When a surface Rh atom (bonded to 9 Rh, and to C and Al of the adsorbate; 0.2 Å above the adsorbate-free surface's top heavy atom; one of 2 alike) beside intact adsorbed AlMe3 on bare Rh(111) surface (coverage 1.01 per nm²) is calculated with r2SCAN ΔSCF on r2SCAN+rVV10 geometries (remark: its lab check passed, but had no case like this), the core-level Rh 3d5/2 binding energy (from the Fermi level, calibrated to one measured line) is 307.21 eV, the core-level Rh 3d5/2 binding-energy shift (relative to the substrate's own line) is -0.01 eV, the initial-state part of the Rh 3d5/2 shift (relative to the substrate's own line) is -0.30 eV and the final-state (screening) part of the Rh 3d5/2 shift (relative to the substrate's own line) is 0.29 eV.